Computed values

## amorphous InGaZnO4 of low density (5.24 g/cm³), O atom (of those within 4 Å) whose 1s level changes most at an O vacancy (charge 0)
r2SCAN with a full core hole results
remark: such values missed their lab check; a learned potential made the glass; some sites aren't minima in HSE06; some sites include a lasting rearrangement of the glass
shift of the O K-edge absorption threshold with respect to the same atom in the absence of the defect, maximum across 33 sites: 0.86 eV
1σ spread in the O K-edge onset shift across 33 sites: 0.37 eV
O K-edge onset shift relative to the same atom without the defect, averaged over the 4 sites bonded to 1 Ga and 2 Zn: -0.04 eV
O K-edge onset shift relative to the same atom without the defect, averaged over the 3 sites bonded to 1 Ga and 3 Zn: -0.32 eV
O K-edge onset shift relative to the same atom without the defect, averaged over the 5 sites bonded to 1 In and 2 Ga: -0.09 eV
mean O K-edge threshold shift with respect to the defect-free structure at the same site, 8 sites bonded to 1 In, 1 Ga and 1 Zn: -0.28 eV